DFT (r2SCAN) gives the point defect Pt_Au in NbAu₂ in Cmcm, No. 63 (1 in 24) a lattice constant a of 8.585 Å, a lattice constant b of 5.021 Å, a lattice constant c of 4.811 Å, a mean distance from the doped site to its 12 nearest neighbours of 2.884 Å and a change in volume per atom of -0.419 %.
hybrid DFT (HSE06) predicts that the point defect Cu_Zn (site 4 of 4) in Hg₃Zn₄Te₇ in Cm, No. 8 (1 in 12) has a computed widest gap near the Fermi level of 0.799 eV and a computed gap between filled and empty levels of 0.000 eV.
DFT (r2SCAN) predicts that MgTa₂Se₃S in Pmn2₁, No. 31 has a hole mass (harmonic mean over directions) of 0.594 m_e, a shear modulus (Hill average) of 53.33 GPa, a Young's modulus (Hill average) of 132.4 GPa, an energy of mixing from MgTa2S4 and MgTa2Se4 in the Pnnm structure of 7.933 meV/atom, a Poisson's ratio (Hill average) of 0.242 and a longitudinal speed of sound in a polycrystal of 4.478 km/s.
hybrid DFT (HSE06) predicts that the point defect Pd_Rh in Zr₂NbRh in P4/mmm, No. 123 (1 in 8) has a substitution energy of 0.32 eV.